* orthorhombic LaGa2 (Cmmm, #65), neutral interstitial oxygen atom (O_i), -2.4% biaxial strain in the (11-20) plane, 24-atom supercell: r2SCAN meta-GGA near-Fermi-level density of states (DOS, window half-width ≈ 0.4 eV) 0.428 states/eV per atom
* InAg3O2 (R-3m): DFT (PBEsol) near-Fermi-level density of states (DOS, window half-width ≈ 0.4 eV) 0.148 states/eV per atom, VRH shear modulus G 3.81 GPa, aggregate Young's modulus Y (VRH) 11.18 GPa, elastic tensor component C11 60.62 GPa, elastic tensor component C12 43.85 GPa, elastic tensor component C13 58.66 GPa
* trigonal La2Pd3PtGa3Al3 (P3m1, #156): DFT (PBEsol) near-Fermi-level density of states (DOS, window half-width ≈ 0.4 eV) 0.433 states/eV per atom, energy relative to the composition-weighted average of La2Pd4Ga3Al3 and La2Pt4Ga3Al3 in their P6/mmm forms -3.430 meV per atom
* trigonal NbWMo (P3m1, #156), zirconium substitutional on niobium (ZrNb), sublattice concentration 1/9: r2SCAN meta-GGA near-Fermi-level density of states (DOS, window half-width ≈ 0.4 eV) 0.515 states/eV per atom
* monoclinic ordered Zr0.25Ti0.75Si2 (Cm, #8): DFT (PBEsol) near-Fermi-level density of states (DOS, window half-width ≈ 0.4 eV) 0.281 states/eV per atom
* C15 HfNi2, iridium substitutional on nickel (IrNi), sublattice concentration 1/16: RPBE near-Fermi-level density of states (DOS, window half-width ≈ 0.4 eV) 0.777 states/eV per atom
* hexagonal Ni3Sn, lead substitutional on tin (PbSn), sublattice concentration 1/6: DFT (PBE) near-Fermi-level density of states (DOS, window half-width ≈ 0.4 eV) 0.772 states/eV per atom
* trigonal TaVNbN3 (P3, #143): TPSS near-Fermi-level density of states (DOS, window half-width ≈ 0.4 eV) 0.221 states/eV per atom, energy relative to the composition-weighted average of Ta2NbN3 and V2NbN3 in their P-62m forms 13.03 meV per atom